Calculations on the hydrogen interstitial complexed with oxygen-site carbon in bixbyite indium(III) oxide (in the q = +1 charge state) with r2SCAN (remark: such values missed their lab check, which had only other elements) yield an In 3d binding energy shift relative to defect-free bulk in the initial-state approximation (single atom 2.2 Å from the defect centre) of 0.28 eV, an initial-state In 3d BE shift vs. pristine bulk (one atom at 2.4 Å from the defect center, lower-valued of 2 distinct environments there) of 0.29 eV, an initial-state In 3d core-level binding energy shift relative to the pristine crystal for an atom 2.4 Å from the defect center (higher value of 2 inequivalent site types at that distance) of 0.58 eV, an In 3d binding energy shift relative to defect-free bulk in the initial-state approximation (single atom 3.0 Å from the defect centre) of 0.70 eV, an In 3d binding energy shift relative to defect-free bulk in the initial-state approximation (single atom 3.4 Å from the defect centre) of 0.35 eV and an In 3d binding energy shift relative to defect-free bulk in the initial-state approximation (single atom 4.5 Å from the defect centre) of 0.64 eV.